{"formula": "amorphous In-Ga-Zn-O (In:Ga:Zn = 4:1:1)", "case": "Zn atom (bonded to 4 O; 3.86 Å from the defect) at an O vacancy holding one H (charge -1; as H on metal; the missing O was bonded to 3 In and 1 Zn; nearest metals In at 1.9 Å, Zn at 2.2 Å, In at 2.3 Å, In at 2.5 Å and Ga at 3.2 Å)", "xc": "DFT-r2SCAN", "remark": "not checked against measurements; a learned potential made the glass; it may ionize in a larger cell; metals trap two of the electrons, and in HSE06 such forms are almost never as stable as charge +1; without the cell's charged background, about 0.2 eV higher per unit of positive charge; with the core hole its sign may differ", "initial-state Zn 1s binding-energy shift (relative to its element's mean in the defect-free film) [eV]": 0.10, "initial-state Zn 1s binding-energy shift (relative to the same atom without the defect) [eV]": 0.11}
{"formula": "amorphous ternary oxide containing indium and zinc in a mole ratio of 5 to 1", "case": "Zn atom (bonded to 5 O; 2.87 Å from the defect) at an O vacancy with one H 4.1 Å away (charge +1; as H on metal; the missing O was bonded to 4 In; the metals nearest to the vacant site are In at 2.2 Å, In at 2.3 Å, In at 2.5 Å, In at 2.7 Å and Zn at 2.9 Å)", "xc": "DFT-r2SCAN", "remark": "not checked against measurements; a learned potential made the glass; without the cell's charged background, about 0.2 eV higher per unit of positive charge; with the core hole its sign may differ", "initial-state Zn 1s binding-energy shift (relative to its element's mean in the defect-free film) [eV]": 0.24, "initial-state Zn 1s binding-energy shift (relative to the same atom without the defect) [eV]": 0.04}
{"formula": "amorphous InGaZnO4 of low density (5.24 g/cm³)", "case": "Zn atom (bonded to 4 O; 2.74 Å from the defect) at interstitial H (charge +1; as a hydroxyl; nearest metals Zn at 2.4 Å, Zn at 2.4 Å, Zn at 2.7 Å, In at 2.8 Å and Ga at 2.9 Å)", "xc": "DFT-r2SCAN", "remark": "not checked against measurements; a learned potential made the glass; includes a lasting rearrangement of the glass; without the cell's charged background, about 0.2 eV higher per unit of positive charge; with the core hole its sign may differ", "initial-state Zn 1s binding-energy shift (relative to its element's mean in the defect-free film) [eV]": -0.46, "initial-state Zn 1s binding-energy shift (relative to the same atom without the defect) [eV]": -0.38}
{"formula": "amorphous ternary oxide containing indium and zinc in a mole ratio of 1 to 5", "case": "Zn atom (bonded to 4 O; 2.71 Å from the defect) at interstitial H (charge -1; as a hydroxyl; nearest metals Zn at 2.5 Å, Zn at 2.6 Å, Zn at 2.6 Å, Zn at 2.7 Å and In at 2.7 Å)", "xc": "DFT-r2SCAN", "remark": "not checked against measurements; a learned potential made the glass; it may ionize in a larger cell; metals trap two of the electrons, and in HSE06 such forms are almost never as stable as charge +1; includes a lasting rearrangement of the glass; without the cell's charged background, about 0.2 eV higher per unit of positive charge; with the core hole its sign may differ", "initial-state Zn 1s binding-energy shift (relative to its element's mean in the defect-free film) [eV]": -0.09, "initial-state Zn 1s binding-energy shift (relative to the same atom without the defect) [eV]": -0.28}
{"formula": "amorphous Ga-Zn oxide (Ga:Zn = 1:1)", "case": "Zn atom (bonded to 4 O; 3.68 Å from the defect) at interstitial H (charge -1; as H on metal; nearest metals Zn at 1.6 Å, Zn at 1.7 Å, Ga at 2.8 Å, Ga at 3.3 Å and Zn at 3.4 Å)", "xc": "DFT-r2SCAN", "remark": "not checked against measurements; a learned potential made the glass; usually not the lowest form at this charge; includes a lasting rearrangement of the glass; without the cell's charged background, about 0.2 eV higher per unit of positive charge; with the core hole its sign may differ", "initial-state Zn 1s binding-energy shift (relative to its element's mean in the defect-free film) [eV]": 0.10, "initial-state Zn 1s binding-energy shift (relative to the same atom without the defect) [eV]": -0.32}
{"formula": "amorphous ternary oxide containing gallium and zinc in a mole ratio of 2 to 1", "case": "Zn atom (bonded to 3 O; to 4 O without the defect; 3.65 Å from the defect) at interstitial H (charge -1; as H on metal; nearest metals Ga at 1.5 Å, Zn at 2.2 Å, Ga at 2.7 Å, Ga at 3.2 Å and Zn at 3.7 Å)", "xc": "DFT-r2SCAN", "remark": "not checked against measurements; a learned potential made the glass; usually not the lowest form at this charge; without the cell's charged background, about 0.2 eV higher per unit of positive charge; with the core hole its sign may differ", "initial-state Zn 1s binding-energy shift (relative to its element's mean in the defect-free film) [eV]": 0.98, "initial-state Zn 1s binding-energy shift (relative to the same atom without the defect) [eV]": 0.08}
{"formula": "amorphous ternary oxide containing indium and zinc in a mole ratio of 1 to 2", "case": "Zn atom (bonded to 4 O; 3.15 Å from the defect) at interstitial H (charge -1; as a hydroxyl; nearest metals Zn at 2.4 Å, Zn at 2.5 Å, Zn at 2.5 Å, Zn at 2.5 Å and In at 3.1 Å)", "xc": "DFT-r2SCAN", "remark": "not checked against measurements; a learned potential made the glass; it may ionize in a larger cell; metals trap two of the electrons, and in HSE06 such forms are almost never as stable as charge +1; includes a lasting rearrangement of the glass; without the cell's charged background, about 0.2 eV higher per unit of positive charge; with the core hole its sign may differ", "initial-state Zn 1s binding-energy shift (relative to its element's mean in the defect-free film) [eV]": -0.39, "initial-state Zn 1s binding-energy shift (relative to the same atom without the defect) [eV]": -0.28}
{"formula": "amorphous In-Ga-Zn-O (In:Ga:Zn = 1:1:2)", "case": "Zn atom (bonded to 4 O; 3.64 Å from the defect) at an O vacancy holding one H (charge +1; as H on metal; the missing O was bonded to 2 Ga and 1 Zn; nearest metals Ga at 1.8 Å, Zn at 2.2 Å, Ga at 2.9 Å, Zn at 3.1 Å and Zn at 3.2 Å)", "xc": "DFT-r2SCAN", "remark": "not checked against measurements; a learned potential made the glass; includes a lasting rearrangement of the glass; without the cell's charged background, about 0.2 eV higher per unit of positive charge; with the core hole its sign may differ", "initial-state Zn 1s binding-energy shift (relative to its element's mean in the defect-free film) [eV]": 0.10, "initial-state Zn 1s binding-energy shift (relative to the same atom without the defect) [eV]": 0.30}
{"formula": "amorphous In-Ga-Zn-O (In:Ga:Zn = 3:1:1)", "case": "Zn atom (bonded to 4 O; 3.51 Å from the defect) at interstitial H (charge +1; as a hydroxyl; nearest metals In at 2.6 Å, Ga at 2.7 Å, In at 2.7 Å, In at 2.9 Å and In at 3.0 Å)", "xc": "DFT-r2SCAN", "remark": "not checked against measurements; a learned potential made the glass; without the cell's charged background, about 0.2 eV higher per unit of positive charge; with the core hole its sign may differ", "initial-state Zn 1s binding-energy shift (relative to its element's mean in the defect-free film) [eV]": 0.30, "initial-state Zn 1s binding-energy shift (relative to the same atom without the defect) [eV]": 0.10}
{"formula": "amorphous ternary oxide containing gallium and zinc in a mole ratio of 1 to 2", "case": "Zn atom (bonded to 4 O; 3.84 Å from the defect) (the higher in shift of 2 such) at an O vacancy (charge 0; the missing O was bonded to 4 Zn; nearest metals Zn at 1.5 Å, Zn at 1.6 Å, Zn at 1.9 Å, Zn at 2.2 Å and Zn at 3.1 Å)", "xc": "DFT-r2SCAN", "remark": "not checked against measurements; a learned potential made the glass; with the core hole its sign may differ", "initial-state Zn 1s binding-energy shift (relative to its element's mean in the defect-free film) [eV]": 0.13, "initial-state Zn 1s binding-energy shift (relative to the same atom without the defect) [eV]": 0.04}
{"formula": "amorphous In-Ga-Zn oxide (In:Ga:Zn = 2:1:3)", "case": "Zn atom (bonded to 4 O; 2.73 Å from the defect) at interstitial H (charge -1; as H on metal; nearest metals Ga at 1.6 Å, In at 1.9 Å, Zn at 2.7 Å, Zn at 3.0 Å and Ga at 3.2 Å)", "xc": "DFT-r2SCAN", "remark": "not checked against measurements; a learned potential made the glass; usually not the lowest form at this charge; without the cell's charged background, about 0.2 eV higher per unit of positive charge; with the core hole its sign may differ", "initial-state Zn 1s binding-energy shift (relative to its element's mean in the defect-free film) [eV]": -0.61, "initial-state Zn 1s binding-energy shift (relative to the same atom without the defect) [eV]": 0.04}
{"formula": "amorphous ternary oxide containing gallium and zinc in a mole ratio of 1 to 5", "case": "Zn atom (bonded to 4 O; 3.95 Å from the defect) at interstitial H (charge -1; as a hydroxyl; nearest metals Zn at 2.5 Å, Zn at 2.6 Å, Zn at 2.7 Å, Zn at 2.8 Å and Zn at 2.9 Å)", "xc": "DFT-r2SCAN", "remark": "not checked against measurements; a learned potential made the glass; metals trap two of the electrons, and in HSE06 such forms are almost never as stable as charge +1; includes a lasting rearrangement of the glass; without the cell's charged background, about 0.2 eV higher per unit of positive charge; with the core hole its sign may differ", "initial-state Zn 1s binding-energy shift (relative to its element's mean in the defect-free film) [eV]": 0.06, "initial-state Zn 1s binding-energy shift (relative to the same atom without the defect) [eV]": 0.28}
{"formula": "amorphous In-Ga-Zn-O (In:Ga:Zn = 1:3:2)", "case": "Zn atom (bonded to 4 O; 3.79 Å from the defect) at an O vacancy (charge 0; the missing O was bonded to 2 Ga and 1 Zn; nearest metals Ga at 1.7 Å, Ga at 1.7 Å, Zn at 2.8 Å, Ga at 3.2 Å and Ga at 3.3 Å)", "xc": "DFT-r2SCAN", "remark": "not checked against measurements; a learned potential made the glass; with the core hole its sign may differ", "initial-state Zn 1s binding-energy shift (relative to its element's mean in the defect-free film) [eV]": 0.64, "initial-state Zn 1s binding-energy shift (relative to the same atom without the defect) [eV]": 0.29}
{"formula": "amorphous In-Ga-Zn-O (In:Ga:Zn = 5:1:6)", "case": "Zn atom (neighbours O at 2.00, 2.01, 2.05, 2.16 and 2.17 Å; nearest metal Zn at 2.85 Å), defect-free, quenched sample 5", "xc": "DFT-r2SCAN", "remark": "not checked against measurements; a learned potential made the glass", "initial-state Zn 1s binding-energy shift (relative to its element's mean in the defect-free film) [eV]": -0.27}
{"formula": "amorphous ternary oxide containing gallium and zinc in a mole ratio of 5 to 1", "case": "Zn atom (neighbours O at 1.98, 1.99, 1.99 and 2.03 Å; nearest metal Ga at 3.06 Å), defect-free, quenched sample 3", "xc": "DFT-r2SCAN", "remark": "not checked against measurements; a learned potential made the glass", "initial-state Zn 1s binding-energy shift (relative to its element's mean in the defect-free film) [eV]": -0.01}
{"formula": "amorphous In-Ga-Zn-O (In:Ga:Zn = 2:3:1)", "case": "Zn atom (bonded to 5 O; to 4 O without the defect; 3.67 Å from the defect) at interstitial H (charge -1; as H on metal; nearest metals In at 1.8 Å, Ga at 1.9 Å, In at 2.5 Å, Zn at 2.6 Å and In at 3.2 Å)", "xc": "DFT-r2SCAN", "remark": "not checked against measurements; a learned potential made the glass; usually not the lowest form at this charge; without the cell's charged background, about 0.2 eV higher per unit of positive charge; with the core hole its sign may differ", "initial-state Zn 1s binding-energy shift (relative to its element's mean in the defect-free film) [eV]": 0.38, "initial-state Zn 1s binding-energy shift (relative to the same atom without the defect) [eV]": 0.08}
{"formula": "amorphous In-Ga-Zn oxide (In:Ga:Zn = 3:1:2)", "case": "Zn atom (bonded to 4 O; 2.46 Å from the defect) at interstitial H (charge -1; as a hydroxyl; nearest metals Ga at 2.3 Å, Zn at 2.5 Å, In at 2.6 Å, In at 2.8 Å and Zn at 2.8 Å)", "xc": "DFT-r2SCAN", "remark": "not checked against measurements; a learned potential made the glass; it may ionize in a larger cell; metals trap two of the electrons, and in HSE06 such forms are almost never as stable as charge +1; without the cell's charged background, about 0.2 eV higher per unit of positive charge; with the core hole its sign may differ", "initial-state Zn 1s binding-energy shift (relative to its element's mean in the defect-free film) [eV]": 0.06, "initial-state Zn 1s binding-energy shift (relative to the same atom without the defect) [eV]": 0.28}
{"formula": "amorphous In-Ga-Zn-O (In:Ga:Zn = 1:3:6)", "case": "Zn atom (bonded to 4 O; 3.02 Å from the defect) at interstitial H (charge +1; as a hydroxyl; nearest metals Zn at 2.5 Å, Ga at 2.7 Å, In at 2.8 Å, Zn at 3.0 Å and Zn at 3.1 Å)", "xc": "DFT-r2SCAN", "remark": "not checked against measurements; a learned potential made the glass; without the cell's charged background, about 0.2 eV higher per unit of positive charge; with the core hole its sign may differ", "initial-state Zn 1s binding-energy shift (relative to its element's mean in the defect-free film) [eV]": 0.28, "initial-state Zn 1s binding-energy shift (relative to the same atom without the defect) [eV]": -0.16}
{"formula": "amorphous In-Zn oxide (In:Zn = 1:3)", "case": "Zn atom (bonded to 4 O; 3.66 Å from the defect) at interstitial H (charge +1; as a hydroxyl; nearest metals Zn at 2.2 Å, Zn at 2.3 Å, Zn at 2.5 Å, Zn at 2.7 Å and Zn at 2.7 Å)", "xc": "DFT-r2SCAN", "remark": "not checked against measurements; a learned potential made the glass; without the cell's charged background, about 0.2 eV higher per unit of positive charge; with the core hole its sign may differ", "initial-state Zn 1s binding-energy shift (relative to its element's mean in the defect-free film) [eV]": 0.18, "initial-state Zn 1s binding-energy shift (relative to the same atom without the defect) [eV]": 0.06}
{"formula": "amorphous In-Ga-Zn-O (In:Ga:Zn = 1:1:4)", "case": "Zn atom (bonded to 4 O; 2.95 Å from the defect) at interstitial H (charge -1; as H on metal; nearest metals Zn at 1.6 Å, Zn at 1.8 Å, Zn at 2.7 Å, Zn at 3.0 Å and Ga at 3.1 Å)", "xc": "DFT-r2SCAN", "remark": "not checked against measurements; a learned potential made the glass; usually not the lowest form at this charge; without the cell's charged background, about 0.2 eV higher per unit of positive charge; with the core hole its sign may differ", "initial-state Zn 1s binding-energy shift (relative to its element's mean in the defect-free film) [eV]": 0.00, "initial-state Zn 1s binding-energy shift (relative to the same atom without the defect) [eV]": 0.04}
{"formula": "amorphous In-Ga-Zn oxide (In:Ga:Zn = 2:1:2)", "case": "Zn atom (bonded to 4 O; 2.49 Å from the defect) at interstitial H (charge +1; as a hydroxyl; nearest metals Zn at 2.5 Å, Ga at 2.5 Å, Zn at 2.5 Å, In at 2.7 Å and In at 2.7 Å)", "xc": "DFT-r2SCAN", "remark": "not checked against measurements; a learned potential made the glass; includes a lasting rearrangement of the glass; without the cell's charged background, about 0.2 eV higher per unit of positive charge; with the core hole its sign may differ", "initial-state Zn 1s binding-energy shift (relative to its element's mean in the defect-free film) [eV]": -0.03, "initial-state Zn 1s binding-energy shift (relative to the same atom without the defect) [eV]": 0.29}
{"formula": "amorphous ternary oxide containing indium and zinc in a mole ratio of 1 to 1", "case": "Zn atom (bonded to 5 O; to 4 O without the defect; 2.31 Å from the defect) at interstitial H (charge +1; as a hydroxyl; nearest metals Zn at 2.3 Å, Zn at 2.3 Å, Zn at 2.6 Å, In at 2.6 Å and In at 2.8 Å)", "xc": "DFT-r2SCAN", "remark": "not checked against measurements; a learned potential made the glass; without the cell's charged background, about 0.2 eV higher per unit of positive charge; with the core hole its sign may differ", "initial-state Zn 1s binding-energy shift (relative to its element's mean in the defect-free film) [eV]": 0.27, "initial-state Zn 1s binding-energy shift (relative to the same atom without the defect) [eV]": 0.15}
{"formula": "amorphous In-Ga-Zn-O (In:Ga:Zn = 3:2:1)", "case": "Zn atom (bonded to 5 O and 1 H; to 5 O without the defect; 1.82 Å from the defect) at interstitial H (charge -1; as H on metal; nearest metals Zn at 1.7 Å, Zn at 1.8 Å, Ga at 3.1 Å, Zn at 3.1 Å and Ga at 3.2 Å)", "xc": "DFT-r2SCAN", "remark": "not checked against measurements; a learned potential made the glass; usually not the lowest form at this charge; without the cell's charged background, about 0.2 eV higher per unit of positive charge; with the core hole its sign may differ", "initial-state Zn 1s binding-energy shift (relative to its element's mean in the defect-free film) [eV]": -0.25, "initial-state Zn 1s binding-energy shift (relative to the same atom without the defect) [eV]": -0.16}
{"formula": "amorphous In-Ga-Zn-O (In:Ga:Zn = 1:4:1)", "case": "Zn atom (bonded to 5 O; 2.54 Å from the defect) at an O vacancy (charge 0; the missing O was bonded to 3 Ga and 1 Zn; nearest metals Ga at 1.4 Å, Ga at 1.8 Å, Ga at 2.4 Å, Zn at 2.5 Å and Ga at 3.7 Å)", "xc": "DFT-r2SCAN", "remark": "not checked against measurements; a learned potential made the glass; with the core hole its sign may differ", "initial-state Zn 1s binding-energy shift (relative to its element's mean in the defect-free film) [eV]": 0.46, "initial-state Zn 1s binding-energy shift (relative to the same atom without the defect) [eV]": 0.15}
{"formula": "amorphous ternary oxide containing indium and zinc in a mole ratio of 2 to 1", "case": "Zn atom (bonded to 4 O; 2.97 Å from the defect) at interstitial H (charge -1; as H on metal; nearest metals In at 1.8 Å, In at 2.1 Å, In at 2.4 Å, Zn at 3.0 Å and Zn at 3.1 Å)", "xc": "DFT-r2SCAN", "remark": "not checked against measurements; a learned potential made the glass; usually not the lowest form at this charge; without the cell's charged background, about 0.2 eV higher per unit of positive charge; with the core hole its sign may differ", "initial-state Zn 1s binding-energy shift (relative to its element's mean in the defect-free film) [eV]": 0.19, "initial-state Zn 1s binding-energy shift (relative to the same atom without the defect) [eV]": 0.01}